DFT results

1. YCrO3 in R-3c, on the lattice of LaCrO3: DFT (PBEsol) (remark: without LO-TO splitting) highest Γ-point phonon frequency 621 cm⁻¹